PBEsol on HSE06 geometries run on baddeleyite (zirconium oxide), Ca–Ta defect pair (CaZr–TaZr), charge -2, spin 1/2, about C1 symmetry, nucleus: Zr with 7 O at 2.06 to 2.27 Å, 3.43 Å from the atom with the most spin (remark: hardly checked against measurements for such a metal; the isotropic part lacks core polarization) finished: axial ⁹¹Zr hyperfine coupling b (A∥ = a + 2b) = 0.74 MHz
PBEsol on HSE06 geometries run on hafnium zirconate (No. 7), F–Y defect pair (FO–YZr), polar orthorhombic phase, Hf and Zr in alternate (001) planes, charge -1, spin 1/2, on the O site with 1 Hf and 2 Zr at a mean 2.11 Å, about C1 symmetry, nucleus: Zr with 6 O at 2.11 to 2.40 Å and 1 F at 2.19 Å, with the most spin (remark: hardly checked against measurements for such a metal; this charge is never the stable one; the orbital term is left out, and may be large; the isotropic part lacks core polarization) finished: axial ⁹¹Zr hyperfine coupling b (A∥ = a + 2b) = -11.4 MHz